Calculated properties

[HSE06-D3//r²SCAN+rVV10] HCl on GaN(0001) covered by Cl at three-quarters of a monolayer, counted per top Ga atom, coverage 0.95 per nm², intact (remark: not checked against measurements; the slab has an unscreened polarization field): adsorption energy (negative if bound) = -0.22 eV
[rev-vdW-DF2] SiCl2I2 on Si-terminated CoSi2(111) (remark: this method missed its lab check): adsorption energy (negative if bound) = -0.58 eV, formation energy (against HCl(g), SiH4(g), HI(g) and H2(g)) = -3.44 eV
[rev-vdW-DF2//r²SCAN+rVV10] thiophene adsorbed on bare Ge(100), with buckled dimers (p(2×2)), coverage 0.78 per nm², intact (remark: the same calculation in r2SCAN+rVV10 missed its lab check): adsorption energy (negative if bound) = -0.79 eV
[RPBE//rev-vdW-DF2] Si(CH3)3(OC(CH3)(CHC(CH3)(O))) adsorbed on the Cu(111) surface (remark: the same calculation in rev-vdW-DF2 missed its lab check): adsorption energy (negative if bound) = 0.47 eV, formation energy (against CH4(g), H2O(g), SiH4(g) and H2(g)) = 7.55 eV
[RPBE//rev-vdW-DF2] CH3CHCHC(CH3)O* on Al/Rh-terminated RhAl(110) (remark: the same calculation in rev-vdW-DF2 missed its lab check): adsorption energy (negative if bound) = -0.23 eV, formation energy (against CH4(g), H2O(g) and H2(g)) = 5.74 eV
[RPBE-D3//r²SCAN+rVV10] NH2 adsorption on fluorinated rutile-phase TiO2(110) (5.2 F_t and 5.2 F_br per nm²), coverage 0.87 per nm², intact (remark: not checked against measurements; depends on the slab's thickness; the surface is metastable, as it has a lower form): adsorption energy (negative if bound) = -0.31 eV
[rev-vdW-DF2//r²SCAN+rVV10] atomic F adsorbed on α-cristobalite SiO2(101) with 4.9 Si-CH3 per nm², coverage 0.61 per nm² (remark: not checked against measurements; at best metastable, as a reacted form is lower in r2SCAN+rVV10; a bond of the surface opens): adsorption energy (negative if bound) = -0.91 eV, adsorption energy (against half a free F2 molecule) = 0.27 eV
[RPBE//rev-vdW-DF2] AlCpI2 adsorbed on Al/Co-terminated CoAl(110) (remark: the same calculation in rev-vdW-DF2 missed its lab check; a bond is so stretched that an adsorbate may be little more than its pieces; close to its periodic image, so may depend on the cell's size): adsorption energy (negative if bound) = -2.05 eV, formation energy (against Al(s), CH4(g), HI(g) and H2(g)) = 2.57 eV
[RPBE-D3//r²SCAN+rVV10] atomic H adsorbed on fluorinated monoclinic HfO2(001), with 7.6 bridging F per nm², coverage 0.95 per nm² (remark: not checked against measurements; one of several forms of this termination; the surface is metastable, as it has a lower form): adsorption energy (negative if bound) = -0.70 eV, adsorption energy (against half a free H2 molecule) = 1.59 eV
[HSE06-D3//r²SCAN+rVV10] RuCp2 adsorbed on bare monoclinic WO3(001), coverage 0.92 per nm², intact (remark: not checked against measurements; the gap nearly closes, so it's sensitive to the cell and method): adsorption energy (negative if bound) = -0.81 eV
[HSE06-D3//r²SCAN+rVV10] SiMe3(NEt2) adsorbed on Si(100)-(2×1), with one OH and one H on each dimer, and every OH on the same side of the row, coverage 0.85 per nm², intact (remark: not checked against measurements): adsorption energy (negative if bound) = -0.87 eV
[r²SCAN+rVV10//rev-vdW-DF2] AlBr/Mo(321) adsorption system (remark: the same calculation in rev-vdW-DF2 missed its lab check; some starts fell apart, so it may be short-lived): adsorption energy (negative if bound) = -4.39 eV, formation energy (against Al(s), HBr(g) and H2(g)) = -3.64 eV
[HSE06-D3//r²SCAN+rVV10] MeNH2 adsorbed on bare α-Al2O3(0001), coverage 0.73 per nm², intact: adsorption energy (negative if bound) = -2.08 eV
[RPBE-D3//r²SCAN+rVV10] adsorbed TaCl5 on β-Si3N4(0001) with surface densities of 6.0 nm⁻² OH and 6.0 nm⁻² NH, coverage 0.67 per nm², intact (remark: not checked against measurements; the surface is metastable, as it has a lower form; a bond of the surface opens): adsorption energy (negative if bound) = -1.13 eV
[rev-vdW-DF2] SiBr4–TiSi2(131) adsorption system (Strukturbericht C54 substrate, Si/Ti termination, Miller indices in the a < b < c setting) (remark: this method missed its lab check; a pose with a barely broken bond is lower; some starts fell apart, so it may be short-lived): adsorption energy (negative if bound) = -0.97 eV, formation energy (against HBr(g), SiH4(g) and H2(g)) = -3.96 eV
[RPA@PBEsol//r²SCAN+rVV10] Mo(CO)6 adsorbed on TiN(111), with a full layer of O in the places of the next N, coverage 1.08 per nm², intact (remark: not checked against measurements; an idealized termination): adsorption energy (negative if bound) = -0.42 eV
[RPBE-D3//r²SCAN+rVV10] N2 adsorbed on fluorinated wurtzite ZnO(10-10), with 11.9 F per nm², coverage 0.75 per nm², intact (remark: not checked against measurements; the surface is metastable, as it has a lower form): adsorption energy (negative if bound) = -0.11 eV
[RPBE//rev-vdW-DF2] Hacac adsorbed on Ru/Si-terminated CsCl-type RuSi(110), Hacac: acetylacetone (enol) (remark: the same calculation in rev-vdW-DF2 missed its lab check): adsorption energy (negative if bound) = 0.66 eV, formation energy (against CH4(g), H2O(g) and H2(g)) = 6.77 eV
[r²SCAN+rVV10//rev-vdW-DF2] SiI3OC(CH3)(CHC(CH3)(O)) adsorbed on Si-terminated NiSi2(111) (remark: the same calculation in rev-vdW-DF2 missed its lab check; a lower, chelated state may have been missed): adsorption energy (negative if bound) = -2.18 eV, formation energy (against CH4(g), H2O(g), SiH4(g), HI(g) and H2(g)) = 1.32 eV
[rev-vdW-DF2] AlH2(CH3) adsorbed on Al-terminated Al3Ta(110) (remark: this method missed its lab check): adsorption energy (negative if bound) = -2.18 eV, formation energy (against Al(s), CH4(g) and H2(g)) = -0.60 eV
[rev-vdW-DF2//r²SCAN+rVV10] ZnEt2 adsorbed on fluorinated bixbyite Y2O3(111), with 3.1 bridging F per nm², coverage 0.52 per nm², intact (remark: not checked against measurements): adsorption energy (negative if bound) = -0.98 eV
[r²SCAN+rVV10//rev-vdW-DF2] BF3/Ir(111) adsorption system (remark: the same calculation in rev-vdW-DF2 missed its lab check): adsorption energy (negative if bound) = -0.32 eV, formation energy (against HF(g), BH3(g) and H2(g)) = -4.62 eV
[r²SCAN+rVV10] TiCl4 adsorbed on bare diamond(100), with symmetric dimers (2×1), coverage 0.99 per nm², intact (remark: this method missed its lab check; partly dissociated, with a bond stretched by over 18%): adsorption energy (negative if bound) = -1.81 eV
[RPBE-D3//r²SCAN+rVV10] acetylacetone (enol) adsorbed on bare β-Ga2O3(010), coverage 0.73 per nm², intact (remark: the surface is metastable, as it has a lower form; at best metastable, as a reacted form is lower in r2SCAN+rVV10; a bond of the surface opens): adsorption energy (negative if bound) = -1.55 eV
[RPBE//rev-vdW-DF2] MoOI2 adsorbed on Si-terminated tetragonal MoSi2(112) (remark: the same calculation in rev-vdW-DF2 missed its lab check; some starts fell apart, so it may be short-lived): adsorption energy (negative if bound) = -2.96 eV, formation energy (against Mo(s), HI(g), H2O(g) and H2(g)) = -2.53 eV
[rev-vdW-DF2] Mo(NtBu)2(NMe2)2 adsorbed on Ru(0001), with a quarter layer of O in hcp hollows (2×2), coverage 0.57 per nm², intact (remark: not checked against measurements): adsorption energy (negative if bound) = -2.72 eV
[r²SCAN+rVV10] CH3 adsorbed on hydroxylated m-ZrO2(-111), 4.5 bridging OH nm⁻², coverage 0.75 per nm², intact (remark: not checked against measurements): adsorption energy (negative if bound) = -0.42 eV
[optB88-vdW//rev-vdW-DF2] CH3 adsorbed on Al/Ni-terminated NiAl(110) precovered with 8.5 CO per nm², 0.94 nm² cell (remark: the same calculation in rev-vdW-DF2 missed its lab check on clean surfaces): adsorption energy (negative if bound) = -1.45 eV, change in adsorption energy from the clean surface (positive if weaker) = 0.13 eV
[rev-vdW-DF2//r²SCAN+rVV10] atomic F adsorbed on hydroxylated rutile SnO2(110), with 4.7 terminal OH and 4.7 bridging OH per nm², coverage 0.78 per nm² (remark: not checked against measurements; depends on the slab's thickness; at best metastable, as a reacted form is lower in r2SCAN+rVV10): adsorption energy (negative if bound) = -1.49 eV, adsorption energy (against half a free F2 molecule) = -0.31 eV
[rev-vdW-DF2] WO2Cl* on Si-terminated t-WSi2(112) (remark: this method missed its lab check): adsorption energy (negative if bound) = -4.80 eV, formation energy (against W(s), HCl(g), H2O(g) and H2(g)) = -3.03 eV
[optB88-vdW//rev-vdW-DF2] CH3OH* on Co/Si-terminated CoSi(100) (remark: the same calculation in rev-vdW-DF2 missed its lab check): adsorption energy (negative if bound) = -0.85 eV, formation energy (against CH4(g), H2O(g) and H2(g)) = 0.30 eV
[r²SCAN+rVV10//rev-vdW-DF2] CO adsorbed on Ni/Si-terminated NiSi(111) precovered with 13.0 Si per nm², 1.16 nm² cell (remark: the same calculation in rev-vdW-DF2 missed its lab check on clean surfaces): adsorption energy (negative if bound) = -0.29 eV, change in adsorption energy from the clean surface (positive if weaker) = 0.78 eV